{"formula": "HfWO5", "sg": "Pmn21, #31", "xc": "RPBE", "remark": "doubtful: it includes the strain energy of another functional's geometry", "E_form [eV/atom]": -2.45}
{"formula": "SnSi5", "sg": "Imm2", "xc": "PBEsol", "remark": "doubtful: the gap is so narrow that the bands may be inverted", "electron band mass [m_e]": 0.26}